Computed values

Compound, Symmetry, System, Theory, Remark, Result
Mg4Sb2O9, P-3c1, "oxygen-site fluorine (F(O)), 12g site at (0.03, 0.35, 0.91), under growth conditions most favorable to the defect", r2SCAN with HSE06 band edges, -, ΔEf(q = +1) with the Fermi energy at the VBM -2.13 eV; ΔEf(q = 0) with the Fermi energy at the VBM 1.71 eV; ΔEf(q = -1) with the Fermi energy at the VBM 5.57 eV
InGaS3, Cmc21, "sulfur vacancy (V(S)), 4a (0, 0.06, 0.71), allowed μi giving the lowest defect ΔHf", r2SCAN+rVV10 with HSE06 band edges, further charges may be stable, ΔEf(q = +2) with the Fermi energy at the VBM -1.21 eV; ΔEf(q = +1) with the Fermi energy at the VBM 0.69 eV; ΔEf(q = 0) with the Fermi energy at the VBM 1.93 eV; ΔEf(q = -1) with the Fermi energy at the VBM 4.40 eV; ΔEf(q = -2) with the Fermi energy at the VBM 6.94 eV